Computed values

[hybrid DFT (HSE06)] interstitial H in amorphous In-Hf-O with an In/Hf atomic ratio of 5/1, averaged over sites (remark: a learned potential made the glass; not checked against measurements): minimum single-hop proton migration barrier to another O, q = +1 = 0.68 eV
[r²SCAN+rVV10] one Zn atom on a free-standing 1H-MoTe2 sheet with an O impurity on one Te site of the upper surface, in its adsorbed configuration, reached from the upper face (remark: this method missed its lab check): atom height above the monolayer mid-plane = 3.32 Å
[rev-vdW-DF2] Co(CO)3(NO)* → Co(CO)3* + NO* on Co/Si-terminated CoSi2(110) (remark: the saddle has no imaginary mode on a rigid slab; it probably has a faster way to split): Co-O separation at the saddle point for the dissociating bond = 2.60 Å, net adsorbate charge at the transition state from Bader analysis = -1.83 e, ZPE difference between transition state and initial state = -0.01 eV
[rev-vdW-DF2] C_ad on the (10-11) face of Ru, most favorable site, 1.5 C atoms nm⁻²: smallest of the three carbon vibration frequencies in the rigid-lattice approximation = 350 cm^-1, median of the three carbon vibration frequencies in the rigid-lattice approximation = 526 cm^-1, ν_max(C) (highest of 3 modes, fixed host) = 544 cm^-1
[PBEsol on HSE06 geometries] monoclinic ZrO2 (P21/c), Nb on Zr's site next to Sc on Zr's site, charge +1, spin 1/2, about C1 symmetry, nucleus: Zr with 7 O at 2.04 to 2.27 Å, 2.18 Å from the atom with the most spin (remark: a lower, rearranged state exists; the isotropic part is numerically unsure by about 3 MHz; the isotropic part lacks core polarization): ⁹¹Zr Fermi contact term A_iso = 7.04 MHz
[RPBE] 2H-WSe2 (No. 194), (Ta_W + N_Se) complex, 2H phase, experimental lattice parameters, 0 charge state, Cs symmetry: interatomic distance d_N–W from the defect N, averaged over 2 adjacent W atoms = 2.004 Å
[r²SCAN+rVV10] am-SiO2 with 4.1 F per nm² of surface, ligand transfer F* + AlCl2(CH3) → Cl* + AlFCl(CH3), which hands Cl to a top Si atom (originally bonded to 3 O and 1 F), 1.45 nm² supercell (remark: not checked against measurements; one patch of a glass that a learned potential made; the surface is metastable, as it has a lower form): adsorption energy before reaction (negative if bound) = -0.86 eV, ΔE (separated reactants → separated products) = 0.33 eV, E(adsorbed products) − E(separated reactants) = -0.76 eV, desorption energy (E_des) of the gas-phase product = 1.09 eV
[r²SCAN+rVV10 on rescaled rev-vdW-DF2 geometries] interstitial O atom beneath the Ir(111) surface, O coverage 15.5 atoms/nm² (9 per cell), most weakly bound atom at its most stable subsurface site within 2.15 Å of the surface, the rest staying adsorbed (remark: the same calculation in rev-vdW-DF2 missed its lab check on pure metals; metastable, as a structure with a displaced host atom lies lower; reference state: metastable, as a structure with a displaced host atom lies lower): energy relative to adsorbed O = 1.15 eV
[r²SCAN+rVV10] Mo(110) (clean), band of the Si-F stretch of F bonded to Si (one mode per cell) at the reacting site before the step F* + SiF3* → SiF4 (earlier: SiF4 dissociates at its bond to F), 1.1 nm² surface cell (remark: not checked against measurements): IIR per cell (E ⊥ surface) = 85 km/mol
[HSE06 ΔSCF on r²SCAN+rVV10 geometries] bare wurtzite ZnO(10-10), O atom (in C9H21O3Ti; bonded to C and Ti, and to Zn of the surface; one of 2 alike) of the adsorbed product of the step Ti(OiPr)4 → Ti(OiPr)3* + OiPr*, coverage 0.75 per nm² (remark: not checked against measurements; the product may have lower forms): core-electron binding-energy shift of O 1s relative to O bonded to C and Ti in Ti(OiPr)4 vapour = 0.16 eV
[DD-r²SCAN + one-dimensional multiphonon theory with HSE06 coupling] monoclinic HfO2 (No. 14), (F_i + Ca_Hf) complex, net magnetization 1 μB (q = -2), 0 μB (q = -3), metastable geometry for q = -3 (remark: one charge is never the lowest (negative U); the host also self-traps holes; from an extrapolated curve; other routes probably dominate; depends on where the coupling is taken; such values missed their lab check badly, and real capture can be far faster): hole-capture cross section of the -3 charge state at 300 K, direct multiphonon process = 5.6e-17 cm²
[HSE06 ΔSCF on r²SCAN geometries] amorphous Ga2O3, O atom (of a hydroxyl; neighbours Ga at 1.88 Å (which has 4 O), Ga at 1.96 Å (6 O); H at 0.978 Å; 0.98 Å from the defect) at interstitial H (charge +1; as a hydroxyl; nearest metals Ga at 2.4 Å, Ga at 2.5 Å, Ga at 2.5 Å, Ga at 2.6 Å and Ga at 3.0 Å) (remark: a learned potential made the glass; without the cell's charged background, about 0.2 eV higher per unit of positive charge): O 1s BE shift vs. mean O BE of the defect-free film = 1.29 eV